tin monoxide (SnO) (Pmn2_1) | r2SCAN+D3(BJ) | directional harmonic mean hole mass ⟨1/mh*⟩⁻¹ 0.721 m₀
Ni2NpGe2 (I4/mmm) | rVV10 (remark: not the ground state) | density of states N(E) averaged over approximately EF ± 0.2 eV 1.490 states/eV per atom | spin polarisation in the vicinity of the Fermi level 35.61 % | max. atomic spin moment ms 3.578 μ_B
Cs6O2ClBr (Cmmm) | CAM-B3LYP | calculated Eg (direct) 4.667 eV
SnZr3N (Cmcm) | MACE-MPA-0 (machine-learned potential) | wavenumber of the lowest-lying optical phonon at the Brillouin zone centre (negative if imaginary) 86.34 cm⁻¹